Crystal	Symmetry	Case	Method	Remark	Formation energy [eV]
Se	P3121	neutral Cu interstitial, 27-atom cell, from the pure elements	AM05	doubtful: it includes the strain energy of another functional's geometry	1.85